{"formula": "atomic oxygen adsorbed on rhodium (211) with oxygen preadsorbed at 5.6 atoms/nm²", "case": "surface cell area 1.78 nm²", "xc": "rev-vdW-DF2", "remark": "the layer rearranges into a higher form than its reference, and a lower one may exist", "nearest-neighbour O_ads–Rh_surf distance [Å]": 1.93}